Hf2WTiC4 [R3m], O substituting for C (next to 3 Hf and 3 W), 1 in 16 / DFT (r2SCAN) / unit-cell edge length a: 3.185 Å / cell parameter along the c axis: 31.01 Å / mean dopant–neighbour distance over the 6 closest atoms: 2.370 Å / relative change in volume per atom: 0.380 %